Computed values

At the r2SCAN level, a neutral N interstitial in Pd5CdP (P4/mmm) (28-atom cell) shows a largest displacement magnitude among host-lattice atoms of 0.567 angstrom.
At the MACE-MPA-0 (machine-learned potential) level, Sr2LaSc3Sn2O12 (R3) shows an incompressibility of 127 GPa.
At the r2SCAN level, Zr4CoGa(101) (P4/mcc) (4.1 Å film) shows a theoretical VBM–CBM gap of 0.00 eV.
According to LDA, a Xe_{i} (q = 0) center in TlSbTeO6 (P312) (27-atom cell) has a theoretical largest Eg near the Fermi energy of 1.632 eV and a theoretical energy separation between the highest filled and lowest empty states of 1.632 eV.